First-principles data

Task: estimate the DFT (LDA) result for the Hf2TaSi2(100) surface (space group P4/mbm, tetragonal) (t_film = 16.9 Å) (remark: doubtful: it includes the strain energy of another functional's geometry).
Answer: surface energy 2.99 J/m2

Task: estimate the DFT-HSE06 result for the perovskite zinc metagermanate(100) surface (space group Pnma, orthorhombic) (t_film = 5.1 Å).
Answer: surface energy 0.92 J/m2